Computed values

SbPO2F4 [C2] by r²SCAN+D4 => density ρ 3.61 g/cm^3, energy relative to competing phases -13 meV atom⁻¹
Pb2MgTeO6 [R3] by r²SCANh => formation energy per atom -1.6 eV per atom